Crystal & System & Method & Remark & Result \\
\hline
aqueous Al-As scission with HCl as the etching species (AlCl2(H2O)-AsH2 cluster for AlAs) & 3 further explicit waters, etchant at 1 mol/L, its parts already together, a path on which the metal first binds the new group & r2SCAN-D4/SMD//B3LYP-D4 & this method missed its lab check; the metal has fewer neighbors than in many solids, so may react far more easily than its film; the metal may hold too few waters; ωB97M-V's barriers on metals are below measured ones & Δ‡G at 25 °C (greatest increase from the reactants or any preceding local minimum) 49.6 kJ mol⁻¹; log10 of the pseudo-first-order Eyring rate constant per bond in s⁻¹ at 25 °C and 1 mol/L preassociated etchant 4.1 \\
Ge–Si bond oxidation by aqueous H$_{2}$O$_{2}$/NH$_{3}$ in the Ge(OH)$_{3}$-SiH$_{3}$ cluster model of SiGe & 3 additional explicit water molecules, 1 M preassociated etchant, stepwise oxidation & LC-ωPBE-D3(BJ)/SMD//B3LYP-D4 & this method missed its lab check; ωB97M-V's barriers for Ge and SiGe are far above those from measured etch rates & Δ‡G at 25 °C (greatest increase from the reactants or any preceding local minimum) 74.6 kJ mol⁻¹; log10 of the pseudo-first-order Eyring rate constant per bond in s⁻¹ at 25 °C and 1 mol/L preassociated etchant -0.3 \\
the aqueous cleavage of the Ge-Si bond of GeH3-SiH3 (a cluster model of SiGe) by water (helped by H3PO4) & 3 further explicit waters, etchant at 1 mol/L, direct path with no adduct & r2SCAN-D4/SMD//B3LYP-D4 & this method missed its lab check; ωB97M-V's barriers for Ge and SiGe are far above those from measured etch rates & Δ‡G at 25 °C (greatest increase from the reactants or any preceding local minimum) 179.5 kJ mol⁻¹; log10 of the reaction rate per bond in 1/s from the Eyring equation at 25 °C with 1 M etchant -18.7 \\
the aqueous oxidation of the Si-Si bond of SiH(OH)-SiH2 in the ring SiH(OH)(SiH2)5 (a cluster model of amorphous silicon) by HO2⁻ & 3 further explicit waters, etchant at 1 mol/L, multistep oxidation & r2SCAN-D4/SMD//B3LYP-D4 & this method missed its lab check & Δ‡G at 25 °C (greatest increase from the reactants or any preceding local minimum) 38.2 kJ mol⁻¹; log10 of the reaction rate per bond in 1/s from the Eyring equation at 25 °C with 1 M etchant 6.1 \\
Si-O bond breaking by H2O, with assistance from H$_{3}$PO$_{4}$, in the water-solvated Si(OH)$_{3}$-OSi(OSiH$_{3}$)$_{3}$ cluster model of SiO$_{2}$ & 3 additional explicit waters, etchant concentration 1 mol/L, associative mechanism, alternative to the lowest-energy path located & r2SCAN-D4/SMD//B3LYP-D4 & this method missed its lab check & Δ‡G at 25 °C (greatest increase from the reactants or any preceding local minimum) 61.6 kJ mol⁻¹ \\
aqueous cleavage of the In-O bond of In(OH)$_{2}$(H$_{2}$O)-OZn(OH)(H$_{2}$O)$_{2}$ (a cluster model of an oxide of In, Ga, Zn or Sn, such as IGZO or ITO) by H$_{3}$PO$_{4}$ & with 3 extra explicit water molecules and 1 M etchant, route where the new group first attaches to the metal & LC-ωPBE-D3(BJ)/SMD//B3LYP-D4 & this method missed its lab check; the metal has fewer neighbors than in many solids, so may react far more easily than its film; the metal may hold too few waters; ωB97M-V's barriers on metals are below measured ones; forms with a further bridge, which can be much lower, were left out & ΔG‡ at 25 °C (maximum rise in G from the reactants or any prior on- or off-path minimum) 31.6 kJ mol⁻¹; log10 of the reaction rate per bond in 1/s from the Eyring equation at 25 °C with 1 M etchant 7.3 \\
attack of OH⁻ on SiF$_{3}$-OZr(OH)$_{3}$ (a cluster representing zirconium silicate) that breaks the Si–O bond in water & 3 extra explicit H2O, [etchant] = 1 M, associative pathway & LC-ωPBE-D3(BJ)/SMD//B3LYP-D4 & this method missed its lab check; the metal has fewer neighbors than in many solids, so may react far more easily than its film; the metal may hold too few waters; forms with a further bridge, which can be much lower, were left out & Δ‡G at 25 °C (greatest increase from the reactants or any preceding local minimum) 45.1 kJ mol⁻¹; log10 of the reaction rate per bond in 1/s from the Eyring equation at 25 °C with 1 M etchant 4.9 \\
the aqueous cleavage of the Si-O bond of Si(OH)2F-OSi(OH)3 (a cluster model of SiO2) by F⁻ & 1 further explicit water, etchant at 1 mol/L, associative path & ωB97M-V/SMD//B3LYP-D4 & this method missed its lab check; with so few waters the barrier may be far off & Δ‡G at 25 °C (greatest increase from the reactants or any preceding local minimum) 66.8 kJ mol⁻¹; log10 of the reaction rate per bond in 1/s from the Eyring equation at 25 °C with 1 M etchant 1.1; log10 of the bimolecular Eyring rate constant per bond (L mol⁻¹ s⁻¹, 25 °C, dilute limit) 9.6 \\